First-principles data

| crystal | space group | case | theory | result | experiment |
|---|---|---|---|---|---|
| TiW₂O₆ | P2₁, No. 4 | - | r2SCAN+U | crystal density 8.36 g/cm3; signed distance to the hull of all other phases (positive above) 12 meV/atom | - |
| SrTeF6 | R-3 | - | DFT (r2SCAN) | crystal density 4.98 g/cm3; signed distance to the hull of all other phases (positive above) 129 meV/atom; cohesive energy 4.05 eV/atom | - |
| Ba₂NiAlN₃ | Pca2₁, No. 29 | - | DFT (r2SCAN) | crystal density 5.36 g/cm3; signed distance to the hull of all other phases (positive above) 52 meV/atom; cohesive energy 4.68 eV/atom | - |
| CrSn₂O₆ | P2₁/c, No. 14 | - | r2SCAN+U+rVV10 | crystal density 6.36 g/cm3; signed distance to the hull of all other phases (positive above) 38 meV/atom; DOS at the Fermi level 0.04 per eV per atom | - |
| NbV₅C₃ | C2/m, No. 12 | - | DFT (r2SCAN) | crystal density 6.10 g/cm3; signed distance to the hull of all other phases (positive above) 106 meV/atom; cohesive energy 6.32 eV/atom; DOS at the Fermi level 0.65 per eV per atom | - |
| Li₄FeNbSi₂O₉(O₂) | Pm, No. 6 | - | DFT (r2SCAN) | crystal density 3.46 g/cm3; cohesive energy 5.46 eV/atom | - |
| TbZrVO₆ | P-1, No. 2 | - | DFT (r2SCAN) | crystal density 5.65 g/cm3; signed distance to the hull of all other phases (positive above) 57 meV/atom | - |
| α-nickel(II) sulfide | - | - | r2SCAN+rVV10 | crystal density 5.43 g/cm3; signed distance to the hull of all other phases (positive above) -26 meV/atom; cohesive energy 4.50 eV/atom | density 5.5 g/cm³ (NiAs type); NiS (phase not stated): cohesive energy 797 kJ/mol, or 4.13 eV per atom (heats of formation) |
| CuTaO₃ | R-3c, No. 167 | - | r2SCAN+rVV10 | crystal density 8.90 g/cm3; signed distance to the hull of all other phases (positive above) 76 meV/atom; cohesive energy 6.48 eV/atom | - |
| CoFe3In3HfO12 | P63mc | - | r2SCAN+U | crystal density 6.65 g/cm3; signed distance to the hull of all other phases (positive above) 44 meV/atom | - |
| copper molybdate | Cmcm, No. 63 | - | DFT (r2SCAN) | crystal density 4.85 g/cm3; signed distance to the hull of all other phases (positive above) 44 meV/atom; cohesive energy 5.09 eV/atom | - |
| MoReC | Pna2₁, No. 33 | - | DFT (r2SCAN) | crystal density 13.49 g/cm3; signed distance to the hull of all other phases (positive above) 190 meV/atom; cohesive energy 6.85 eV/atom; DOS at the Fermi level 0.61 per eV per atom | - |
| Cu₂O(SeO₄) | C2/m, No. 12 | - | r2SCAN+rVV10 | crystal density 4.80 g/cm3; cohesive energy 3.88 eV/atom | - |
| AgPbSnSbTe4 | Pmmm | - | DFT (r2SCAN) | crystal density 7.17 g/cm3; signed distance to the hull of all other phases (positive above) 76 meV/atom; cohesive energy 2.75 eV/atom; DOS at the Fermi level 0.20 per eV per atom | - |
| Ta₂VBi | P4/nmm, No. 129 | - | r2SCAN+rVV10 | crystal density 12.35 g/cm3; signed distance to the hull of all other phases (positive above) 105 meV/atom; cohesive energy 5.99 eV/atom; DOS at the Fermi level 0.92 per eV per atom | - |
| ErZrSbO5 | Pbcn | no spin | r2SCAN+rVV10 | crystal density 7.06 g/cm3 | - |
| NaMo₄O₁₂ | I-42m, No. 121 | - | r2SCAN+U | crystal density 4.57 g/cm3; signed distance to the hull of all other phases (positive above) 18 meV/atom; DOS at the Fermi level 0.07 per eV per atom | - |
| K2Ba3Nb2Re2O13 | Cmcm | - | DFT (r2SCAN) | crystal density 6.88 g/cm3; signed distance to the hull of all other phases (positive above) 46 meV/atom; cohesive energy 5.90 eV/atom | - |
| alpha-SnS | Pnma | no spin | r2SCAN+rVV10 | crystal density 5.12 g/cm3; cohesive energy 3.78 eV/atom | SnS (Pnma): cohesive energy 682 kJ/mol (heats of formation); SnS (herzenbergite, Pnma): density 5.197 g/cm³ (calculated from X-ray cell) |
| Sn₂SbO₆ | C2, No. 5 | - | r2SCAN+rVV10 | crystal density 6.85 g/cm3; signed distance to the hull of all other phases (positive above) 14 meV/atom; cohesive energy 4.79 eV/atom | - |
| ZnHfRuO₆ | Pbcn, No. 60 | - | r2SCAN+rVV10 | crystal density 7.36 g/cm3; signed distance to the hull of all other phases (positive above) 122 meV/atom; cohesive energy 5.55 eV/atom; DOS at the Fermi level 0.28 per eV per atom | - |
| Cu10In4Ga5AlS20 | P1 | - | DFT (r2SCAN) | crystal density 4.48 g/cm3; signed distance to the hull of all other phases (positive above) 5 meV/atom; cohesive energy 3.84 eV/atom | - |
| NiFe₃O₅F | P2, No. 3 | - | r2SCAN+U | crystal density 5.26 g/cm3 | - |
| LiBa₄MnWTeO₁₂ | P3m1, No. 156 | - | r2SCAN+U | crystal density 6.69 g/cm3; signed distance to the hull of all other phases (positive above) 1 meV/atom | - |